Calculated properties

Within a mean-field microkinetic model on RPBE//rev-vdW-DF2 (worse than guessing on published processes), thermal ALD of Rh on Rh(111) from Rh(CH2CHCHCH2)Cp, then O2, then CH3OH (doses: 10 Pa for 2 s then 100 Pa for 10 s then 100 Pa for 10 s, with 5 s purges) (remark: this model missed its lab check; the precursor already loosens a ligand as it lands; the model has no sink for the precursor's carbon, so any that stays limits growth) is found to have a T_low of the atomic layer deposition window, scanned from 50 to 400 °C of 225 °C.
thermal ALD Ru on Ru(0001), pulse sequence [RuCl2(CO)3]2 → SiH4 (doses: 10 Pa for 2 s then 100 Pa for 10 s, with 5 s purges) was studied in a mean-field microkinetic model on rev-vdW-DF2 (worse than guessing on published processes) (remark: this model missed its lab check; the model has no sink for the precursor's carbon, so any that stays limits growth; some by-products' volatility is assumed; rests on which adsorbates are assumed to crowd each other; the film may be impure; by-products leave only because the model's crowding weakens their binding), where its T_low of the atomic layer deposition window, scanned from 50 to 400 °C equals 150 °C.